Simulation summary

PET-MAD-S 1.6 (machine-learned potential) gives ordered Al<sub>0.4</sub>In<sub>0.6</sub>P<sub>0.6</sub>Sb<sub>0.4</sub> [#8] a bulk modulus of 59 GPa.
PET-OMat-S (machine-learned potential) predicts that PdNiGeSi [#26] has a bulk modulus of 138 GPa.
GFN1-xTB (tight binding) predicts that SnSi<sub>6</sub>Ge<sub>7</sub> [#5] has a bulk modulus of 76 GPa.
PET-OMat-S (machine-learned potential) gives CoAgCu2 [P4/mmm] a bulk modulus of 132 GPa.
PET-OMat-S (machine-learned potential) predicts that TaCrAlC [#164] has a bulk modulus of 171 GPa.
PET-OMat-S (machine-learned potential) gives ordered ZnGe<sub>0.5</sub>Si<sub>0.5</sub>N<sub>2</sub> [#7] a bulk modulus of 176 GPa.
PET-MAD-S 1.6 (machine-learned potential) gives HfZrTiWSi<sub>8</sub> [#3] a bulk modulus of 141 GPa.
PET-MAD-S 1.6 (machine-learned potential) predicts that Y2AlIn5 [I4/mmm] has a bulk modulus of 58 GPa.
DFT-PBE gives ordered K<sub>2</sub>AgSb<sub>0.5</sub>As<sub>0.5</sub> [#38] a bulk modulus of 18 GPa.
DFT-r2SCAN predicts that NbTe<sub>4</sub> [#124] has a bulk modulus of 39 GPa.
PET-MAD-S 1.6 (machine-learned potential) gives ordered Zn<sub>0.2</sub>Cd<sub>0.8</sub>S<sub>0.8</sub>Se<sub>0.2</sub> [#8] a bulk modulus of 60 GPa.
PET-OMat-S (machine-learned potential) predicts that Co<sub>3</sub>PdGeSi<sub>3</sub> [#146] has a bulk modulus of 181 GPa.